- La2NiIr in Cm: DFT-PBEsol volume 26.7 Å³ per atom